Formula & Symmetry & Case & Functional & Remark & Result \\
\hline
AlGaCu & R$\bar{3}$m, no. 166 & - & RPBE & - & near-Fermi-level density of states (DOS, window half-width ≈ 0.2 eV) 0.287 states/eV per atom \\
VNbO4 & Cmmm & +3.6% biaxial strain in the (001) plane & PBEsol & - & near-Fermi-level density of states (DOS, window half-width ≈ 0.2 eV) 0.522 states/eV per atom; spin polarisation in the vicinity of the Fermi level 76.70 %; largest atomic spin magnetic moment 1.406 μ_B; strain energy E$_s$ 30.78 meV atom⁻¹; mean in-plane stress (negative in compression) 12.67 GPa \\
Nb$_2$TaCN$_2$ & Immm, no. 71 & uniaxial strain ε = +1% along [010] & PBE & - & near-Fermi-level density of states (DOS, window half-width ≈ 0.2 eV) 0.432 states/eV per atom \\
LiTa$_3$ & Pm$\bar{3}$n, no. 223 & - & PBE & - & near-Fermi-level density of states (DOS, window half-width ≈ 0.2 eV) 1.188 states/eV per atom \\
PtCo$_2$Si$_6$ & Immm, no. 71 & - & LDA & - & near-Fermi-level density of states (DOS, window half-width ≈ 0.2 eV) 0.296 states/eV per atom \\
NiPtGeSi & Pm, no. 6 & 7.5 GPa & r2SCAN & - & near-Fermi-level density of states (DOS, window half-width ≈ 0.2 eV) 0.231 states/eV per atom \\
W$_3$Ta$_2$ & Fmmm, no. 69 & - & PBEsol & - & near-Fermi-level density of states (DOS, window half-width ≈ 0.2 eV) 0.547 states/eV per atom \\
westerveldite (iron arsenide) & - & - & PBEsol & doubtful & near-Fermi-level density of states (DOS, window half-width ≈ 0.2 eV) 0.341 states/eV per atom \\
AgHgO & F$\bar{4}$3m, no. 216 & - & RPBE & - & near-Fermi-level density of states (DOS, window half-width ≈ 0.2 eV) 0.264 states/eV per atom; Fermi-surface average of v$_F$ 6.380 10⁵ m/s \\
body-centered cubic tantalum metal & - & (001)-plane biaxial strain: +1.5%, cell clamped out of plane & RPBE & - & near-Fermi-level density of states (DOS, window half-width ≈ 0.2 eV) 1.405 states/eV per atom; Fermi-surface average of v$_F$ 5.584 10⁵ m/s; mean in-plane stress (negative in compression) 5.792 GPa \\
Al$_3$Co$_3$WTi & R$\bar{3}$m, no. 166 & - & LDA & - & near-Fermi-level density of states (DOS, window half-width ≈ 0.2 eV) 0.802 states/eV per atom; spin polarisation in the vicinity of the Fermi level 18.68 %; largest atomic spin magnetic moment 0.286 μ_B \\
Sn$_4$C$_3$Ge & R3m, no. 160 & - & r2SCAN & - & near-Fermi-level density of states (DOS, window half-width ≈ 0.2 eV) 0.139 states/eV per atom \\
InZn$_2$Hg & F$\bar{4}$3m, no. 216 & - & PBE & - & near-Fermi-level density of states (DOS, window half-width ≈ 0.2 eV) 0.364 states/eV per atom; Fermi-surface average of v$_F$ 15.37 10⁵ m/s \\
CdI2-type platinum diselenide & - & (0001) biaxial strain, ε = -3% & LDA & - & near-Fermi-level density of states (DOS, window half-width ≈ 0.2 eV) 0.256 states/eV per atom; Fermi-surface average of v$_F$ 4.577 10⁵ m/s; strain energy E$_s$ 23.88 meV atom⁻¹; mean in-plane stress (negative in compression) -6.474 GPa \\
NbWO$_4$ & Cmmm, no. 65 & 10 GPa & TPSS & - & near-Fermi-level density of states (DOS, window half-width ≈ 0.2 eV) 0.464 states/eV per atom \\
Ni$_6$FeMn & P4/mmm, no. 123 & (001) biaxial strain, ε = -0.8% & WC & - & near-Fermi-level density of states (DOS, window half-width ≈ 0.2 eV) 0.736 states/eV per atom; spin polarisation in the vicinity of the Fermi level -38.00 %; largest atomic spin magnetic moment 3.250 μ_B \\
AgMo & R$\bar{3}$m, no. 166 & - & PBEsol & - & near-Fermi-level density of states (DOS, window half-width ≈ 0.2 eV) 0.728 states/eV per atom; energy per atom referenced to the P21/m structure 105.4 meV atom⁻¹ \\
NbTi$_3$ & Imm2, no. 44 & (100) biaxial strain, ε = -3% & PBEsol & - & near-Fermi-level density of states (DOS, window half-width ≈ 0.2 eV) 1.252 states/eV per atom; Fermi-surface average of v$_F$ 2.791 10⁵ m/s \\
Al$_2$FeLaO$_6$ & Fm$\bar{3}$m, no. 225 & - & r2SCAN & not the ground state; doubtful & near-Fermi-level density of states (DOS, window half-width ≈ 0.2 eV) 0.140 states/eV per atom; spin polarisation in the vicinity of the Fermi level -96.61 % \\
Sn$_2$Co$_3$Ag$_3$ & R$\bar{3}$m, no. 166 & - & PBEsol & - & near-Fermi-level density of states (DOS, window half-width ≈ 0.2 eV) 0.805 states/eV per atom; spin polarisation in the vicinity of the Fermi level -56.58 %; largest atomic spin magnetic moment 1.675 μ_B \\
ReMoSe$_4$ & P$\bar{6}$m2, no. 187 & - & LDA & - & near-Fermi-level density of states (DOS, window half-width ≈ 0.2 eV) 0.553 states/eV per atom \\
InHg$_2$AgY$_4$ & R$\bar{3}$m, no. 166 & shear strain of +2.25% between the [0001] and [11$\bar{2}$0] directions & PBEsol & - & near-Fermi-level density of states (DOS, window half-width ≈ 0.2 eV) 1.042 states/eV per atom; strain energy E$_s$ 0.983 meV atom⁻¹; τ 0.558 GPa \\
orthorhombic nickel germanide & - & - & PBE & - & near-Fermi-level density of states (DOS, window half-width ≈ 0.2 eV) 0.296 states/eV per atom \\
CrZrN$_2$ & P4/mmm, no. 123 & - & PBE & - & near-Fermi-level density of states (DOS, window half-width ≈ 0.2 eV) 0.359 states/eV per atom; Fermi-surface average of v$_F$ 5.593 10⁵ m/s; spin polarisation in the vicinity of the Fermi level 33.05 %; largest atomic spin magnetic moment 3.094 μ_B \\
Sn$_3$Mg & Cmmm, no. 65 & - & revTPSS & doubtful: the k-mesh, or the interpolation on it, may be too coarse & near-Fermi-level density of states (DOS, window half-width ≈ 0.2 eV) 0.504 states/eV per atom; Fermi-surface average of v$_F$ 9.150 10⁵ m/s \\
strontium subnitride & R$\bar{3}$m, no. 166 & constrained to the Ca$_2$N lattice & r2SCAN & - & near-Fermi-level density of states (DOS, window half-width ≈ 0.2 eV) 0.317 states/eV per atom; Fermi-surface average of v$_F$ 4.620 10⁵ m/s \\
ZrSi2 & Cmcm & -1% biaxial strain in the (001) plane & vdW-DF2 & - & near-Fermi-level density of states (DOS, window half-width ≈ 0.2 eV) 0.259 states/eV per atom; strain energy E$_s$ 2.218 meV atom⁻¹; mean in-plane stress (negative in compression) -2.063 GPa \\
PbCa$_2$BaSe & P4/mmm, no. 123 & - & PBE & - & near-Fermi-level density of states (DOS, window half-width ≈ 0.2 eV) 0.226 states/eV per atom \\
ZnTi$_2$ & I4/mmm, no. 139 & constrained to the Hf$_2$Zn lattice & WC & - & near-Fermi-level density of states (DOS, window half-width ≈ 0.2 eV) 1.057 states/eV per atom; Fermi-surface average of v$_F$ 2.488 10⁵ m/s \\
CrCoGe$_2$ & P2$_1$, no. 4 & uniaxial strain ε = -2% along [001] & PBE & - & near-Fermi-level density of states (DOS, window half-width ≈ 0.2 eV) 0.730 states/eV per atom; spin polarisation in the vicinity of the Fermi level -14.55 %; largest atomic spin magnetic moment 0.862 μ_B; strain energy E$_s$ 3.052 meV atom⁻¹; longitudinal stress in uniaxial tension (+) or compression (−) -3.749 GPa \\
TlAuCs$_2$I$_6$ & P4/mmm, no. 123 & 2 GPa & PBEsol & doubtful & near-Fermi-level density of states (DOS, window half-width ≈ 0.2 eV) 0.214 states/eV per atom \\
CoPtSi$_4$ & R$\bar{3}$m, no. 166 & 10 GPa & WC & - & near-Fermi-level density of states (DOS, window half-width ≈ 0.2 eV) 0.180 states/eV per atom \\